{"compound": "clean m-HfO2(-111)", "system": "C atom (in C4H12HfN2; bonded to 3 H and N; one of 4 alike) of the adsorbed product of the step Hf(NMe2)3* → Hf(NMe2)2* + NMe2* (earlier: Hf(NMe2)4 dissociates at its bond to NMe2), 0.76 nm⁻² coverage", "method": "HSE06 ΔSCF on r2SCAN+rVV10 geometries", "remark": "not checked against measurements; the product may have lower forms", "carbon 1s core-electron binding-energy shift relative to C bonded to 3 H and N in gaseous Hf(NMe2)4, averaged over 8 such atoms [eV]": -0.62}
{"compound": "indium gallium zinc oxide", "system": "recoiling O atom, Ga/Zn-ordered layered cell with b shortest and c longest, coordinated by 2 Ga and 2 Zn, 182-atom cell at 0 K, launched roughly opposite one of its bonds (≈3° off), 62° off the closest bond direction, 102° to c, missing the O atom 4.2 Å downrange by 1.0 Å", "method": "r2SCAN molecular dynamics", "remark": "this method missed its lab check in oxides; may be off, as a trajectory didn't conserve energy well; may depend on the k-points and the cell's size", "TDE for any surviving defect [eV]": 15.0, "threshold displacement energy for Frenkel pair formation (not necessarily involving the struck atom) [eV]": 15.0}
{"compound": "amorphous In-Zn-O with In:Zn = 1:2", "system": "O atom (neighbours Zn at 1.87 Å (which has 3 O), Zn at 1.99 Å (4 O), Zn at 2.00 Å (4 O), Zn at 2.03 Å (4 O); 2.8 Å from the defect) at an O vacancy (charge +2; the missing O was bonded to 1 In and 3 Zn; nearest metals Zn at 1.6 Å, Zn at 2.2 Å, Zn at 2.2 Å, In at 3.2 Å and In at 3.3 Å)", "method": "LAK ΔSCF on r2SCAN geometries", "remark": "not checked against measurements; a learned potential made the glass; includes a lasting rearrangement of the glass; without the cell's charged background, about 0.2 eV higher per unit of positive charge", "O 1s core-level binding energy shift relative to the O average in the defect-free film [eV]": 1.00}
{"compound": "HCl-covered Ge(111):H (one H atop each top-layer Ge atom, 2.4 adsorbed HCl per nm²)", "system": "reaction HCl(g) → HCl(surface, split or whole), in-plane supercell area: 1.25 nm2", "method": "RPBE//r2SCAN+rVV10", "remark": "r2SCAN+rVV10 missed its lab check on metals; a rebuilt layer, which a real surface needn't reach", "average reaction energy from zero to this coverage [eV]": 0.10, "mean ΔE_rxn from 1.6 nm⁻² up to this coverage [eV]": 0.12}
{"compound": "elementary step Si3H8* → SiH3SiHSiH3* + H* on NbSi2(10-12) (Si termination) with CH3 pre-adsorbed at 7.8 per nm²", "system": "periodic surface cell of 1.53 square nanometres", "method": "harmonic transition-state theory on r2SCAN+rVV10//rev-vdW-DF2", "remark": "the same calculation in rev-vdW-DF2 missed its lab check on clean surfaces' barriers; the surface itself rearranges; the layer rearranges into a higher form than its reference, and a lower one may exist; an adsorbed state may be short-lived; the barrier may be too high, as the path starts above the reactants' lowest state; may include a further rebuilding of the surface", "log10(k_rev/s⁻¹) at 300 °C, per site at unit coverages": 3.8}
{"compound": "bromine-passivated Si(100)-2×1 surface with a single Br on every dimer atom", "system": "surface Br atom (bonded to Ga of the adsorbate; 2.7 Å above the adsorbate-free surface's top heavy atom) beside reacted GaMe3 (split into C2H6BrGa (with Br from the slab, with no bond to the surface) and CH3 (on Si)), 0.85 nm⁻² coverage", "method": "r2SCAN+rVV10", "remark": "other products may be lower", "Br–Ga(ads) bond length [Å]": 2.33}
{"compound": "α-aluminium oxide", "system": "substitutional Ir impurity at the Al site (IrAl), +2 charge state, S = 1, near-C1 symmetry", "method": "r2SCAN on HSE06 geometries", "N↑ − N↓ summed over all Al atoms [electrons]": 0.03, "N↑ − N↓ summed over all Ir atoms [electrons]": 1.13, "N↑ − N↓ summed over all O atoms [electrons]": 0.83}
{"compound": "aluminium", "space_group": "Fm-3m, #225", "system": "solute Ag on the (111) surface, unreconstructed vicinal (332) surface, close-packed B-type steps (triangular microfacet), terrace width 13.1 Å, one Ag atom per 8.5 Å of step length", "method": "r2SCAN+rVV10 on rescaled PBEsol geometries", "remark": "this method missed its lab check; sensitive to the k-mesh", "step binding energy (most stable step site vs. most stable terrace site, positive if the step is favored) [eV]": 0.25, "change in step energy per unit length on moving Ag from the terrace to the step [meV/Å]": -29, "base-10 logarithm of the occupation of the most favourable step site relative to the most favourable terrace site (dilute Boltzmann approximation, 25 °C)": 4.2, "base-10 logarithm of the occupation of the most favourable step site relative to the most favourable terrace site (dilute Boltzmann approximation, 200 °C)": 2.7, "base-10 logarithm of the occupation of the most favourable step site relative to the most favourable terrace site (dilute Boltzmann approximation, 400 °C)": 1.9}